DFT results

formula & symmetry & case & theory & remark & result \\
\hline
amorphous In-Ga-Zn-O (In:Ga:Zn = 5:1:3) & - & O atom (bonded to 3 In at 2.06 to 2.13 Å), pristine, quenched model 6 & r2SCAN with semicore states & such values missed their lab check; a learned potential made the glass & quadrupole coupling C_Q of ¹⁷O 4.91 MHz \\
AlCl3 adsorbed on Al/Sc-terminated Al3Sc(111) precovered with 3.0 (Cp) per nm² & - & 2.03 nm² cell & rev-vdW-DF2 & the surface itself rearranges; may include a further rebuilding of the surface & net Bader charge on the adsorbate -0.86 e; work function change on adsorption 0.52 eV; highest harmonic wavenumber of the adsorbate 464 cm-1 \\
reaction HF + Al(OH)$_2$(NH$_2$)(H$_2$O) → NH$_3$ + AlF(OH)$_2$(H$_2$O) in aqueous solution & - & solutes in molecular (undissociated) form, 1 M in pure water, implicit solvation only & PBE0-D3(BJ)/SMD//B3LYP-D4 & checked against only a few measurements; the continuum hydrates HF too weakly & Gibbs energy of reaction at 25 °C -26.3 kJ/mol \\
amorphous InGaO_x (In/Ga = 1/5) & - & Ga atom (bonded to 4 O; 3.82 Å from the defect) at an O vacancy (charge 0; the missing O was bonded to 3 Ga; nearest metals Ga at 1.5 Å, Ga at 1.5 Å, Ga at 3.4 Å, Ga at 3.7 Å and Ga at 3.7 Å) & r2SCAN & such values missed their lab check; a learned potential made the glass; includes a lasting rearrangement of the glass & quadrupole coupling C_Q of ⁷¹Ga 23.1 MHz; field-gradient asymmetry η 0.77 \\
4H-silicon carbide & - & Ga$_{\mathrm{Si}}$–C$_{\mathrm{Si}}$ pair, 4H polytype, charge 0, spin 1/2, on the hexagonal site of Si and the quasi-cubic site of Si, about Cs symmetry, nucleus: C with 4 Si at 1.88 to 1.89 Å, 2.97 Å from the atom with the most spin, mean of 2 alike & HSE06 & - & principal ¹³C hyperfine value (smallest in size) 1.55 MHz; principal ¹³C hyperfine value (middle in size) 1.87 MHz; principal ¹³C hyperfine value (largest in size) 21.4 MHz; core-polarization part of the isotropic ¹³C hyperfine coupling -7.37 MHz \\
hydroxylated monoclinic HfO2(001), with 7.6 bridging OH per nm² & - & band of the Hf-O stretch of O bonded to three Hf (mixed with the antisymmetric Hf-O stretch of O bonded to three Hf; the lower in wavenumber of 2 such; one mode per cell) at the reacting site after the step O-H* + O-HfCl3* → (O)2HfCl2* + HCl (earlier: HfCl4 binds at O-H and loses Cl as HCl; one surface proton had also moved), 1.1 nm² cell & rev-vdW-DF2 & such values missed their lab check in r2SCAN+rVV10; the product may have lower forms; less sure, as it couples to atoms that were held & harmonic wavenumber 399 cm-1 \\
bare Pt(111) & - & ordered monolayer of the amine C8H19N (R-NH2 → RNH2*, R = octyl), 4.28 molecules per nm², 2 per cell & optB88-vdW on rev-vdW-DF2 geometries & not checked against measurements & reaction energy per molecule (from the uncoated surface and the gas, negative if favourable) -1.86 eV \\
bare alpha-Al$_2$O$_3$ (0001) & - & adsorbed product of the step BCl3 → BCl2* + Cl*, adsorption density 0.73 nm⁻² & r2SCAN on r2SCAN+rVV10 geometries & the product may have lower forms & shift of the vacuum level by the adsorbate (relative to the adsorbate-free surface) 0.20 eV \\
amorphous In-Zn oxide (In:Zn = 2:1) & - & O atom (bonded to 3 In and 1 Zn; 3.27 Å from the defect) at an O vacancy holding one H (charge -1; as H on metal; the missing O was bonded to 4 In; nearest metals In at 2.0 Å, In at 2.2 Å, In at 2.3 Å, In at 2.6 Å and Zn at 3.5 Å) & r2SCAN & not checked against measurements; a learned potential made the glass; it may ionize in a larger cell; metals trap two of the electrons, and in HSE06 such forms are almost never as stable as charge +1; without the cell's charged background, about 0.2 eV higher per unit of positive charge; with the core hole its sign may differ & initial-state O 1s binding-energy shift (relative to its element's mean in the defect-free film) -0.43 eV; initial-state O 1s binding-energy shift (relative to the same atom without the defect) -0.05 eV \\
bare Au(111) surface & - & ordered monolayer of the thiol C6H5F9S (R-SH → RS* + ½ H2, R = 1H,1H,2H,2H-perfluorohexyl), 3.43 molecules/nm², 1 per cell & BEEF-vdW on rev-vdW-DF2 geometries & this kind of calculation missed its lab check; without the metal adatoms that real thiolates bind; such changes were mostly too negative; without the herringbone reconstruction & change in work function on coating 0.42 eV \\
wurtzite ZnO & P63mc & N on O's site next to Na on Zn's site, charge +2, C1 symmetry, local vibrational mode: the 2nd highest of 2, mostly of atoms other than the defect's N, in a phonon gap & PBEsol at r2SCAN's lattice & its lab check passed, but had no case like this & harmonic wavenumber 354 cm-1 \\
bare (10-10)-oriented AlN surface & - & ordered monolayer of the phosphonic acid C10H6F17O3P (R-PO(OH)2 → RPO3H* + H*, R = 1H,1H,2H,2H-perfluorodecyl, H* on a surface anion), 3.24 molecules/nm², 1 per cell & rev-vdW-DF2 & this kind of calculation missed its lab check; protons moved, so the layer isn't quite the equation's product & monolayer thickness (from the uncoated surface's top atom to the molecules', not counting H) 14.1 Å \\
amorphous In-Ga oxide (In:Ga = 3:1) & - & O atom (bonded to 4 In; 2.85 Å from the defect) at interstitial H (charge -1; as H on metal; nearest metals In at 1.8 Å, Ga at 2.1 Å, In at 2.7 Å, In at 2.9 Å and In at 3.3 Å) & r2SCAN & not checked against measurements; a learned potential made the glass; usually not the lowest form at this charge; without the cell's charged background, about 0.2 eV higher per unit of positive charge; with the core hole its sign may differ & initial-state O 1s binding-energy shift (relative to its element's mean in the defect-free film) 0.26 eV; initial-state O 1s binding-energy shift (relative to the same atom without the defect) -0.04 eV \\
ordered Hf$_{0.5}$Zr$_{0.5}$O$_2$ & Pc, no. 7 & Mn$_{\mathrm{Hf}}$, polar orthorhombic phase, Hf and Zr in alternate (001) planes, charge +1, spin 2, about C1 symmetry, nucleus: Zr with 7 O at 2.02 to 2.33 Å, 3.28 Å from the atom with the most spin & DD-PBE0 on HSE06 geometries & not checked against measurements; a state with opposed spins is lower; the ground state is unsure; the sign means little, as η is near 1 & quadrupole coupling eQVzz/h of ⁹¹Zr 26.1 MHz \\
TiSi2 & Fddd & free-standing 1.24 nm thick (111) film, with a the shortest axis and c the longest, 20 atomic layers, both faces Si-terminated and cut 0.28 Å above the next Si layer, with 4.4 Cl atoms/nm² adsorbed in an ordered layer on the top face, 300 K, current along [1-10], by projection on atomic spheres & r2SCAN & - & share of the ballistic conductance (layer 6 from the top, Si) 1.3 %; share of the ballistic conductance (layer 7 from the top, Si) 1.2 %; share of the ballistic conductance (layer 8 from the top, Si) 1.2 %; share of the ballistic conductance (layer 9 from the top, Si) 1.1 %; share of the ballistic conductance (layer 10 from the top, Ti) 10.5 %; share of the ballistic conductance (layer 11 from the top, Ti) 11.0 % \\
SiF4 adsorbed on α-cristobalite SiO2(101) with 4.9 F per nm² & - & coverage 0.61 per nm², intact & r2SCAN+rVV10 & - & shortest nonbonded distance from adsorbate Si to surface F 3.11 Å; largest change in Si-F bond length on adsorption 0.008 Å \\
W(110) clean surface & - & reaction Si2H6 → SiH3* + SiH3* (dissociative adsorption), cell cross-section 1.13 nm² parallel to the surface & r2SCAN+rVV10 & not checked against measurements & reaction energy (from the separated reactants to the product) -5.68 eV \\
amorphous HfOF$_2$ & - & reaction HfH2* + F* + SiH4(g) → HfH3* + SiH3F(g) at a top Hf atom (originally bonded to 6 F), simulation cell with a 1.39 nm² cross-section parallel to the surface & rev-vdW-DF2//r2SCAN+rVV10 & not checked against measurements; one site of one small amorphous model & reaction energy of the ligand's uptake 0.39 eV \\
Ge(110), with one H on each top Ge atom & - & etch step (*Ge)(*GeH)2GeF + HF(g) + NH3(g) → (*GeH)2GeF2 + *GeH + NH3(g) (HF breaking the Ge-Ge back bond, with NH3 as the proton's relay), 1.36 nm² cell & r2SCAN+rVV10 & this method missed its lab check on barriers; a higher saddle may lie on the way; a lower path may exist; the saddle covers only a later part of the step; the saddle covers only part of the step & reverse barrier (from the adsorbed products) 0.87 eV \\
WN & Pm-3m & Y on W's site, rich limits set by the pure elements or spontaneous vacancies, ignoring other compounds & PBEsol on r2SCAN geometries & not checked against measurements & solution energy (W-rich, Y from bulk Y) 1.28 eV; solution energy (N-rich, Y from bulk Y) 0.19 eV \\
Si2N2O & Cmc21 & Cu on Si's site, charge -3, atom: O with 1 Si at 1.55 Å and 1 Cu at 2.03 Å, 2.0 Å from the defect & r2SCAN & - & Bader charge of O (ground state) -1.54 e; change in the Bader charge of O (from the perfect crystal) 0.11 e \\
regular Ge-Ge bond plus added hydrogen in the near-interface region of GeO$_2$-covered Ge(001) (model 2) & - & depth in Ge = 0.0 Å, relative to interface 1 & HISS & one site in one model; the passivant doesn't stay bonded at the defect; not checked against measurements & binding energy (positive if bound) relative to a free H atom (Fermi level at the VBM of Ge) 2.74 eV; binding energy (positive if bound) relative to a free H atom (Fermi level at mid-gap of Ge) 2.28 eV; binding energy (positive if bound) relative to a free H atom (Fermi level at the CBM of Ge) 1.82 eV \\
amorphous In-Ga-Zn oxide (In:Ga:Zn = 5:1:6) & - & In atom (bonded to 6 O; 3.73 Å from the defect) at an O vacancy (charge +2; the missing O was bonded to 3 In; nearest metals In at 2.1 Å, In at 2.3 Å, In at 2.4 Å, In at 3.0 Å and In at 3.2 Å) & HSE06 on r2SCAN geometries & such values missed their lab check, which had only other elements; a learned potential made the glass & quadrupole coupling C_Q of ¹¹⁵In -335 MHz \\
reactant complex of the gas-phase abstraction Pt(MeCp)(CH3)3 + CF3 → Pt(MeCp)(CH2)(CH3)2 + CHF3 & - & in the doublet electronic state & PBE0-D3(BJ)//ωB97X-D3(BJ) & not checked against measurements & enthalpy at 298 K relative to the separated reactants -3.5 kJ/mol \\